The (100) facet of Fe2ZnAl in I-4m2, #119 (t_film = 3.6 Å) was studied in r2SCAN meta-GGA, where its net magnetic moment μ equals 1.21 Bohr magnetons per atom. Within HSE06 hybrid DFT, the (10-10) facet of Fe6Co5Ni in P-3m1, #164 (t_film = 10.3 Å) is found to have a net magnetic moment μ of 2.47 Bohr magnetons per atom. The (100) surface of CaMnFeGe2 in I-4m2 (7.7 Å film) was studied in r2SCAN meta-GGA, where its net magnetic moment μ equals 0.94 Bohr magnetons per atom. Within r2SCAN meta-GGA, AgCo4MnSe8 in F-43m is found to have a net magnetic moment μ of 0.29 Bohr magnetons per atom. Within HSE06 hybrid DFT, ordered VNi5As0.5P0.5 in I4/mmm, #139 is found to have a net magnetic moment μ of 0.29 Bohr magnetons per atom. Within BEEF-vdW, a (100)-oriented slab of CuNiO2 (thickness ≈ 7 Å, indices referred to the ordered cell) is found to have a net magnetic moment μ of 0.25 Bohr magnetons per atom. The (11-20) facet of Fe3CoNi in R3m, #160 (t_film = 3.7 Å) was studied in r2SCAN meta-GGA (remark: not the ground state), where its net magnetic moment μ equals 2.32 Bohr magnetons per atom. VTl2F4 in I4/mmm, #139 was studied in DFT (PBEsol), where its net magnetic moment μ equals 0.40 Bohr magnetons per atom. Within DFT (PBEsol), HfFeGe in I4/mmm, #139 is found to have a net magnetic moment μ of 0.52 Bohr magnetons per atom. A (10-10)-oriented slab of Ag2CrO2 (≈10 Å thick, Ag → Au substitution at the outermost Ag sites) was studied in DFT (PBEsol), where its net magnetic moment μ equals 0.52 Bohr magnetons per atom. CrMnO2F2 in Cmmm, #65 was studied in HSE06 hybrid DFT, where its net magnetic moment μ equals 1.17 Bohr magnetons per atom. NpPd2Ge2 in I4/mmm was studied in DFT-LDA, where its net magnetic moment μ equals 0.76 Bohr magnetons per atom. Within r2SCAN meta-GGA, the (100) facet of Co2Pd2Ni3 in Imm2, #44 (t_film = 5.1 Å) is found to have a net magnetic moment μ of 1.05 Bohr magnetons per atom. The (10-11) surface of hcp Ni in P63/mmc (9.4 Å film) was studied in TASK, where its net magnetic moment μ equals 0.75 Bohr magnetons per atom. CsCrTe2 in R-3m, #166 was studied in r²SCAN+rVV10, where its net magnetic moment μ equals 0.75 Bohr magnetons per atom. The (100) facet of CrB-type manganese monoboride (t_film = 4.4 Å) was studied in HSE06 hybrid DFT, where its net magnetic moment μ equals 1.72 Bohr magnetons per atom.